Computed values

When C substituting for O, with H added, near the a-HfO$_{2}$/a-InGaZn$_{4}$O$_{7}$ interface (0.2 Å into the amorphous HfO2 from interface 1) is calculated with TASK (remark: one site in one model; the glass itself may hold the carrier; the passivant doesn't stay bonded at the defect; includes a wider rearrangement of the stack; the same calculation in HSE06 missed its lab check), the E(+5/+1) − E$_{V}$, with E$_{V}$ of amorphous InGaZn$_{4}$O$_{7}$ is 2.04 eV.
When an O vacancy with added N near the interface of amorphous Al2O3 on amorphous InGaZn4O7 (1.0 Å into the amorphous InGaZn4O7 from interface 1) is calculated with HSE06 (remark: one site in one model; a metastable level; the glass itself may hold the carrier; includes a wider rearrangement of the stack; this method missed its lab check), the E(+4/+3) − E$_{V}$, with E$_{V}$ of amorphous InGaZn$_{4}$O$_{7}$ is 0.74 eV.